With HISS, we obtain for a substitutional Mg impurity at the Ta site (Mg_Ta) in C15 TaV2 (1 out of 8) a density of states within about 0.4 eV of the Fermi energy of 0.608 states/eV per atom.

Calculations on a neutral missing P atom (Va_P) (next to 3 Ti and 3 V) in trigonal TiV3C2P2 (P3m1, trigonal) (32 atoms/cell) with DFT (PBEsol) yield a density of states within about 0.4 eV of the Fermi energy of 0.473 states/eV per atom.

With DFT (r2SCAN), we obtain for a neutral missing Ca atom (VCa) (9-fold site) in orthorhombic Ca5Cu2In (Fmmm, orthorhombic) (32 atoms/cell) a density of states within about 0.4 eV of the Fermi energy of 0.615 states/eV per atom.

With DFT (PBEsol), we obtain for neutral antisite Hf on the Sc sublattice (HfSc) in trigonal Ba3Sc2HfO9 (P-3m1, trigonal) (30 atoms/cell) a density of states within about 0.4 eV of the Fermi energy of 0.709 states/eV per atom.

Calculations on Al substituting for Si in Ti3Si (Cmcm) (1 in 8) with hybrid DFT (HSE06) yield a density of states within about 0.4 eV of the Fermi energy of 0.589 states/eV per atom.

Calculations on Lu substituting for Mn in MnFe2Si (Fm-3m) (1 in 8) with AM05 yield a density of states within about 0.4 eV of the Fermi energy of 0.769 states/eV per atom, a spin polarization near EF of 71.04 %, a net spin magnetic moment per cell of 19.99 μ_B and a largest single-site spin moment (m_max) of 2.567 μ_B.

Calculations on neutral antisite Ag on the Sc sublattice (AgSc) in cubic Sc2IrAg (Fm-3m, cubic) (32 atoms/cell) with DFT (r2SCAN) yield a density of states within about 0.4 eV of the Fermi energy of 0.559 states/eV per atom.

With DFT (r2SCAN), we obtain for Pt5Ag3 (Cmmm) a density of states within about 0.4 eV of the Fermi energy of 0.775 states/eV per atom.

Calculations on a substitutional Ga impurity at the Zn site (GaZn) in hexagonal SrZn2 (P6/mmm, hexagonal) (1 out of 24) with DFT (PBEsol) yield a density of states within about 0.4 eV of the Fermi energy of 0.689 states/eV per atom.

With mBEEF, we obtain for neutral antisite Li on the Al sublattice (LiAl) in cubic Li2PtAl (F-43m, cubic) (64 atoms/cell) (remark: doubtful) a density of states within about 0.4 eV of the Fermi energy of 0.335 states/eV per atom.

With optB88-vdW, we obtain for Pb substituting for Sb (site 3 of 3) in Pt2SnSb3 (Pm) (16.7% Pb) a density of states within about 0.4 eV of the Fermi energy of 0.317 states/eV per atom.

Calculations on a neutral missing W atom (VW) (site 2 of 2) in orthorhombic Ta3W2N5 (Amm2, orthorhombic) (50 atoms/cell) with hybrid DFT (HSE06) yield a density of states within about 0.4 eV of the Fermi energy of 0.194 states/eV per atom.

Calculations on MgCd5Y3Ag3 (Imm2) with DFT-LDA yield a density of states within about 0.4 eV of the Fermi energy of 0.444 states/eV per atom.

With TM, we obtain for a neutral missing Ag atom (VAg) (site 2 of 4) in monoclinic Ag5Cu3 (Cm, monoclinic) (32 atoms/cell) a density of states within about 0.4 eV of the Fermi energy of 0.293 states/eV per atom.

Calculations on a substitutional Cd impurity at the Mg site (CdMg) in tetragonal Mg2PdNi (P4/mmm, tetragonal) (1 out of 16) with MVS yield a density of states within about 0.4 eV of the Fermi energy of 0.371 states/eV per atom.

Calculations on the (010) surface of Ti2Pd3 (Cmcm) (9.4 Å film) with optPBE-vdW yield a density of states within about 0.4 eV of the Fermi energy of 1.011 states/eV per atom.

With DFT-LDA, we obtain for a substitutional Nb impurity at the Ti site (NbTi) (site 5 of 5) in tetragonal Ti5Ga11 (P4mm, tetragonal) (Nb doping level: 20%) a density of states within about 0.4 eV of the Fermi energy of 0.424 states/eV per atom.

With DFT (PBEsol), we obtain for monoclinic Co4PdNi3 (C2/m, monoclinic) a density of states within about 0.4 eV of the Fermi energy of 1.163 states/eV per atom, a spin polarization near EF of -62.57 % and a largest single-site spin moment (m_max) of 1.741 μ_B.

With DFT (r2SCAN), we obtain for tetragonal LaMnRuP2 (I-4m2, tetragonal) a density of states within about 0.4 eV of the Fermi energy of 0.657 states/eV per atom.

Calculations on a neutral Ca vacancy in Ca2Zn2SiGe (P-6m2) (24-atom cell) with hybrid DFT (HSE06) yield a density of states within about 0.4 eV of the Fermi energy of 0.339 states/eV per atom.

Calculations on a neutral missing Hf atom (VHf) in monoclinic Co6Hf2ZrSi6 (C2/m, monoclinic) (30 atoms/cell) with DFT (r2SCAN) yield a density of states within about 0.4 eV of the Fermi energy of 0.454 states/eV per atom.

With BEEF-vdW, we obtain for a neutral missing Y atom (VY) (14-fold site) in tetragonal Y5Ag2In (I4/mcm, tetragonal) (32 atoms/cell) a density of states within about 0.4 eV of the Fermi energy of 1.291 states/eV per atom.

With AM05, we obtain for a substitutional Zr impurity at the Ti site (ZrTi) (5-fold site) in tetragonal Ti2Ge (P4/nmm, tetragonal) (1 out of 16) a density of states within about 0.4 eV of the Fermi energy of 0.874 states/eV per atom.

With DFT (r2SCAN), we obtain for Pt substituting for Cu (next to 4 Al, 1 Cu and 3 Ni) in Ni3Cu3Al2 (R3m) (1 in 12) a density of states within about 0.4 eV of the Fermi energy of 0.526 states/eV per atom.

With DFT (PBEsol), we obtain for a substitutional Ni impurity at the Au site (NiAu) in tetragonal TiAu2 (I4/mmm, tetragonal) (1 out of 18) a density of states within about 0.4 eV of the Fermi energy of 0.685 states/eV per atom, a spin polarization near EF of 10.60 %, a net spin magnetic moment per cell of 1.369 μ_B and a largest single-site spin moment (m_max) of 0.134 μ_B.

With DFT (r2SCAN), we obtain for a substitutional Sr impurity at the Ca site (SrCa) (next to 12 Au and 2 Ca) in hexagonal Ca2Au3Bi (P6/mmm, hexagonal) (1 out of 12) (remark: doubtful) a density of states within about 0.4 eV of the Fermi energy of 0.334 states/eV per atom.

With DFT (r2SCAN), we obtain for Zn substituting for In (site 2 of 2) in Pd12AuIn3 (P4/mmm) (1 in 6) a density of states within about 0.4 eV of the Fermi energy of 0.774 states/eV per atom.

With HSEsol, we obtain for cubic MgZrPtPd (F-43m, cubic) a density of states within about 0.4 eV of the Fermi energy of 0.482 states/eV per atom.

With hybrid DFT (HSE06), we obtain for tetragonal NaCd7O8 (P4/mmm, tetragonal) (well-separated dopants) a density of states within about 0.4 eV of the Fermi energy of 0.430 states/eV per atom.

Calculations on Hf6VCN6 (I4/mmm) with hybrid DFT (HSE06) yield a density of states within about 0.4 eV of the Fermi energy of 0.291 states/eV per atom.

With DFT (PBEsol), we obtain for Cd substituting for Cu (site 5 of 5) in AgCu7 (P2/m) (1 in 28) a density of states within about 0.4 eV of the Fermi energy of 0.299 states/eV per atom.

With DFT (PBEsol), we obtain for a neutral missing S atom (VS) (next to 6 Y) in trigonal MgY2S3 (P-3m1, trigonal) (24 atoms/cell) a density of states within about 0.4 eV of the Fermi energy of 0.339 states/eV per atom.